{"compound": "In7P6As", "space_group": "R3m", "method": "r²SCAN", "volume [Å³/atom]": 26.1}
{"compound": "AlZr3CN", "space_group": "#164", "method": "r²SCAN", "volume [Å³/atom]": 15.5}